First-principles data

[HSE06] rutile (titanium dioxide), O vacancy complexed with Al incorporated on the Ti sublattice (V(O)–Al(Ti)), charge +2, spin 1/2, about C1 symmetry, nucleus: Ti with 6 O at 1.80 to 2.20 Å, 2.2 Å from the atom with the most spin: principal value of A(⁴⁷Ti) with the smallest magnitude = 2.08 MHz, intermediate-magnitude principal value of the ⁴⁷Ti hyperfine tensor = 2.34 MHz, ⁴⁷Ti principal hyperfine coupling constant (largest in magnitude) = 2.73 MHz, core spin-polarisation contribution to the ⁴⁷Ti Fermi contact term = -0.57 MHz